Simulation summary

## ZnRh2O4 (zinc rhodium oxide) [Fd-3m, cubic], temperature: 300
DFT (r2SCAN) results
maximum directional lattice thermal conductivity at room temperature from the Boltzmann transport equation with r2SCAN: 52.60 W/mK
isotopically pure average lattice thermal conductivity at room temperature (r2SCAN, BTE): 54.79 W/mK
τ_4ph⁻¹/τ_tot⁻¹ for heat-carrying modes (r2SCAN-BTE, T = 300 K): 6 %
phonon mean free path at 50% cumulative lattice thermal conductivity at room temperature (BTE, r2SCAN): 182.5 nm

## LuTe (lutetium monotelluride) [P6_3/mmc, hexagonal]
DFT (r2SCAN) results
mass per unit volume: 9.11 g/cm3
E_coh: 4.59 eV atom⁻¹
density of states at the Fermi energy: 0.61 per eV per atom

## Lu2H2SeI2 [Imm2]
hybrid DFT (HSE06) results
calculated Eg (direct): 2.20 eV

## SrAu4As2 [R-3m]
DFT (r2SCAN) results
cell volume per atom: 21.1 Å³ per atom

## Na2Ti2As2H [I4/mmm, tetragonal]
DFT (PBEsol) results
ω_log: 24.4 meV
λep⟨(ħω)²⟩: 169 meV²

## LaInSn2 [P4/mmm, tetragonal]
DFT (r2SCAN) results
formation energy from the elements: -0.59 eV atom⁻¹

## thortveitite-type scandium pyrogermanate [C2/m, monoclinic]
DFT (r2SCAN) results
pressure coefficient of the highest zone-center phonon frequency: 5.45 cm⁻¹ per GPa
Grüneisen constant of the highest-wavenumber vibration at the Brillouin zone centre: 0.81
pressure coefficient of the highest-frequency Raman-active mode: 5.63 cm⁻¹ per GPa
γ_min for Γ-point modes with ω > 50 cm⁻¹: -1.74
hydrostatic bulk modulus: 152 GPa
maximum phonon frequency ω_max at the Gamma point (no NAC): 1032 cm-1

## Ba2TiSi2O8 [P4bm, tetragonal]
DD-r2SCANH with spin-orbit coupling results
calculated electronic band gap: 7.66 eV